In4Ga3Sb3As4 (R3m) by GGA-PBEsol (remark: without LO-TO splitting) -> top optical phonon 249 cm-1
rhombohedral BrF2Rb (R-3m) by vdW-DF-cx (remark: without LO-TO splitting) -> top optical phonon 457 cm-1
monoclinic Ag2Au3 (C2/m), at 8 GPa by GGA-PBEsol (remark: without LO-TO splitting) -> top optical phonon 181 cm-1
monoclinic AlAuCdS3 (Cm) by r²SCAN (remark: without LO-TO splitting) -> top optical phonon 476 cm-1